First-principles data

Calculations on Ba3OSSe3Si in No. 8 with HSE06 (remark: doubtful: it includes the strain energy of another functional's geometry) yield an energy of mixing from Ba3SiS4O and Ba3SiSe4O in the R3m structure of -3.780 meV/atom.